Computed values

compound & functional & remark & energy of the singlet relative to the quintet [kJ/mol] & E(triplet) − E(quintet) [kJ/mol] \\
\hline
gaseous Cr(CO)3 & ωB97M-V//PBE0-D3(BJ) & a ground state's spin is unsure & 16.8 & 45.1 \\